Simulation summary

formula & case & theory & remark & result \\
\hline
amorphous Si$_{3}$N$_{4}$ film surface with NH$_{2}$ and NH site densities of 4.3 and 4.3 nm⁻², respectively & (dimethylamino)dimethyl(octyl)silane adsorbed, 2.33 nm² cell & transition-state theory on optB88-vdW//r2SCAN+rVV10 & not checked against measurements; one patch of a glass that a learned potential made; the slab has a lower form & Arrhenius activation energy of molecular desorption (250 °C) 1.23 eV; log10 of the rate constant of molecular desorption in s⁻¹ (150 °C) 5.5; log10 of the rate constant of molecular desorption in s⁻¹ (250 °C) 8.3; log10 of the rate constant of molecular desorption in s⁻¹ (350 °C) 10.2; log10 of the rate constant of molecular desorption in s⁻¹ (450 °C) 11.5 \\
bare TiN(100) surface & reaction [C2H2N3]* + MoO2Cl2 → Cl* + [C2H2N3]MoO2Cl* at a full inhibitor layer of 1,2,4-triazole (bound by triazole → C2H2N3* + ½ H2; 5.6 per nm²), less one molecule per cell,, 1.78 nm² cell & r2SCAN+rVV10 & - & reacting Mo-N distance at the transition state 2.67 Å; reacting Cl-Ti distance at the transition state 3.81 Å; reacting Mo-Cl distance at the transition state 2.45 Å; reacting N-Ti distance at the transition state 2.86 Å \\
[TeO$_{2}$F$_{3}$(OH)]2- (solvent: water) & octahedral, singlet & B3LYP-D4/C-PCM with no outer waters & - & highest harmonic wavenumber 3742 cm-1 \\
wurtzite Al0.75Sc0.25N with Mg on 8.33% of the cation sites and Zr on 8.33% of the cation sites & stress-free, one quasi-random Al28Sc12Zr4Mg4N48 cell, single domain & r2SCAN+rVV10 & not checked against measurements & piezoelectric constant e33 2.75 C/m²; piezoelectric constant e31 -0.76 C/m²; piezoelectric constant e15 -0.26 C/m²; piezoelectric constant e31,f of a clamped film -2.69 C/m² \\